Simulation summary

According to scalar-relativistic CCSD(T), an isolated neutral Se–Ag atom pair (lowest electronic state found, classical scattering by the repulsive part of the potential, by centre-of-mass energy) (remark: not checked against measurements) has a momentum-transfer cross section at 100 eV of 4.50 Å², a momentum-transfer cross section at 300 eV of 2.94 Å², a momentum-transfer cross section at 1000 eV of 1.64 Å² and a momentum-transfer cross section at 3000 eV of 0.857 Å². According to scalar-relativistic CCSD(T), an isolated pair of neutral N and Si atoms (lowest electronic state found, classical scattering by the repulsive part of the potential, by centre-of-mass energy) (remark: not checked against measurements) has a momentum-transfer cross section at 100 eV of 1.97 Å², a momentum-transfer cross section at 300 eV of 0.982 Å² and a momentum-transfer cross section at 1000 eV of 0.410 Å². According to scalar-relativistic CCSD(T), an isolated neutral Br–Ir atom pair (lowest electronic state found, classical scattering by the repulsive part of the potential, by centre-of-mass energy) (remark: not checked against measurements) has a momentum-transfer cross section at 100 eV of 4.83 Å², a momentum-transfer cross section at 300 eV of 3.20 Å², a momentum-transfer cross section at 1000 eV of 1.82 Å² and a momentum-transfer cross section at 3000 eV of 1.01 Å². According to scalar-relativistic Hartree-Fock, an isolated pair of neutral P and Cl atoms (lowest electronic state found, classical scattering by the repulsive part of the potential, by centre-of-mass energy) (remark: not checked against measurements) has a momentum-transfer cross section at 100 eV of 3.29 Å², a momentum-transfer cross section at 300 eV of 1.79 Å², a momentum-transfer cross section at 1000 eV of 0.776 Å² and a momentum-transfer cross section at 3000 eV of 0.327 Å². According to scalar-relativistic r2SCAN, an isolated pair of neutral Sr and Tc atoms (lowest electronic state found, classical scattering by the repulsive part of the potential, by centre-of-mass energy) (remark: not checked against measurements) has a momentum-transfer cross section at 100 eV of 4.66 Å², a momentum-transfer cross section at 300 eV of 3.03 Å², a momentum-transfer cross section at 1000 eV of 1.69 Å² and a momentum-transfer cross section at 3000 eV of 0.876 Å². According to scalar-relativistic CCSD(T), an isolated neutral Br–Tc atom pair (lowest electronic state found, classical scattering by the repulsive part of the potential, by centre-of-mass energy) (remark: not checked against measurements) has a momentum-transfer cross section at 100 eV of 4.64 Å², a momentum-transfer cross section at 300 eV of 2.96 Å², a momentum-transfer cross section at 1000 eV of 1.59 Å² and a momentum-transfer cross section at 3000 eV of 0.836 Å². According to scalar-relativistic LDA, an isolated neutral Br–Ba atom pair (lowest electronic state found, classical scattering by the repulsive part of the potential, by centre-of-mass energy) (remark: not checked against measurements) has a momentum-transfer cross section at 100 eV of 5.62 Å², a momentum-transfer cross section at 300 eV of 3.41 Å², a momentum-transfer cross section at 1000 eV of 1.83 Å² and a momentum-transfer cross section at 3000 eV of 0.958 Å². According to scalar-relativistic r2SCAN, an isolated neutral Ca–Nb atom pair (lowest electronic state found, classical scattering by the repulsive part of the potential, by centre-of-mass energy) (remark: not checked against measurements) has a momentum-transfer cross section at 100 eV of 4.06 Å², a momentum-transfer cross section at 300 eV of 2.47 Å², a momentum-transfer cross section at 1000 eV of 1.30 Å² and a momentum-transfer cross section at 3000 eV of 0.629 Å². According to scalar-relativistic ωB97M-V, an isolated neutral Li–Ar atom pair (lowest electronic state found, classical scattering by the repulsive part of the potential, by centre-of-mass energy) (remark: not checked against measurements) has a momentum-transfer cross section at 100 eV of 1.68 Å², a momentum-transfer cross section at 300 eV of 0.737 Å², a momentum-transfer cross section at 1000 eV of 0.273 Å² and a momentum-transfer cross section at 3000 eV of 0.0870 Å². According to scalar-relativistic r2SCAN, an isolated neutral O–Sn atom pair (lowest electronic state found, classical scattering by the repulsive part of the potential, by centre-of-mass energy) (remark: not checked against measurements) has a momentum-transfer cross section at 100 eV of 3.07 Å², a momentum-transfer cross section at 300 eV of 1.80 Å², a momentum-transfer cross section at 1000 eV of 0.889 Å² and a momentum-transfer cross section at 3000 eV of 0.405 Å². According to scalar-relativistic PBE0, an isolated neutral I–Bi atom pair (lowest electronic state found, classical scattering by the repulsive part of the potential, by centre-of-mass energy) (remark: not checked against measurements) has a momentum-transfer cross section at 100 eV of 6.42 Å², a momentum-transfer cross section at 300 eV of 4.14 Å², a momentum-transfer cross section at 1000 eV of 2.40 Å² and a momentum-transfer cross section at 3000 eV of 1.33 Å². According to scalar-relativistic LDA, an isolated pair of neutral Cr atoms (lowest electronic state found, classical scattering by the repulsive part of the potential, by centre-of-mass energy) (remark: not checked against measurements) has a momentum-transfer cross section at 100 eV of 2.70 Å², a momentum-transfer cross section at 300 eV of 1.74 Å², a momentum-transfer cross section at 1000 eV of 0.983 Å² and a momentum-transfer cross section at 3000 eV of 0.498 Å².